Calculated properties

crystal & symmetry & functional & result & measured \\
\hline
rhombohedral As3N & R-3m & r2SCAN+rVV10 & density 5.14 g/cm³; energy above competing phases 357 meV/atom; cohesive energy 3.15 eV/atom; states at Fermi level 0.21 per eV per atom & - \\
tetragonal Pd5BH4 & I4/m & r²SCAN & density 9.76 g/cm³; energy above competing phases 69 meV/atom; cohesive energy 3.68 eV/atom; states at Fermi level 0.20 per eV per atom & - \\
orthorhombic WSi2 & C222 & r²SCAN & density 9.92 g/cm³; cohesive energy 6.05 eV/atom; states at Fermi level 0.04 per eV per atom & WSi2 (tetragonal, I4/mmm): density = 9.87 g/cm³ (theoretical density) \\
monoclinic LiVO3 & C2/c & r²SCAN & density 2.73 g/cm³; energy above competing phases -7 meV/atom; cohesive energy 5.48 eV/atom & density = 3.005 g/cm³ (single crystal, Archimedes) \\
tetragonal CaSnBi2 & I-42d & r²SCAN & density 5.86 g/cm³; energy above competing phases 224 meV/atom & - \\
hexagonal TiAl3B8 & P6/mmm & r²SCAN & density 3.52 g/cm³; energy above competing phases 37 meV/atom; cohesive energy 5.70 eV/atom; states at Fermi level 0.16 per eV per atom & - \\
orthorhombic Ba3Mn7O10 & Pmmn & r2SCAN+U & density 5.73 g/cm³; energy above competing phases 13 meV/atom & - \\
orthorhombic GdRuZnB6 & Pbam & r²SCAN & density 7.28 g/cm³; energy above competing phases 81 meV/atom; cohesive energy 5.83 eV/atom & - \\
ZrSeS2 & P21/m & r2SCAN+rVV10 & density 4.49 g/cm³; energy above competing phases -4 meV/atom; cohesive energy 5.10 eV/atom & - \\
tetragonal Cu3VTe4 & I-4c2 & r²SCAN & density 6.02 g/cm³; energy above competing phases 60 meV/atom; cohesive energy 3.42 eV/atom & - \\
orthorhombic SrPt2AuO6 & Cmmm & r²SCAN & density 10.00 g/cm³; energy above competing phases 90 meV/atom; cohesive energy 4.40 eV/atom; states at Fermi level 0.25 per eV per atom & - \\
rhombohedral ZnAlAsSe & R3m & r2SCAN+rVV10 & density 4.53 g/cm³; energy above competing phases 1 meV/atom; cohesive energy 3.51 eV/atom & - \\